First-principles data

1. BrMg<sub>2</sub>P [R-3m, No. 166]: HSE06 hybrid DFT calculated bandgap 1.83 eV
2. Se<sub>2</sub>YZr [R-3m, No. 166]: r2SCAN meta-GGA formation energy from the elements -1.59 eV per atom
3. BaMgNa<sub>3</sub>Sn [P4/nmm, No. 129]: r2SCAN meta-GGA magnetic moment per atom 0.00 μB/atom
4. As<sub>2</sub>K<sub>2</sub>Si [Ibam, No. 72]: r2SCAN+rVV10 ρ 2.94 g/cm³, decomposition energy ΔE<sub>d</sub> (compound minus competing phases) -87 meV atom⁻¹, cohesive energy 3.14 eV per atom
5. Ga<sub>2</sub>Te<sub>3</sub>Tl<sub>2</sub> [R-3m, No. 166]: DFT (PBEsol) ρ 6.93 g/cm³, density of states at the Fermi level 0.17 per eV per atom
6. CdGeP<sub>2</sub>S<sub>6</sub> [R3, No. 146]: r2SCAN+D4 ρ 3.21 g/cm³
7. KTe [P63/mmc]: DFT (PBE) calculated bandgap 0.68 eV
8. alpha-SSn: HSE06 hybrid DFT formation energy from the elements -0.44 eV per atom [experiment: formation enthalpy = -100 kJ/mol, or -0.518 eV/atom (298 K)]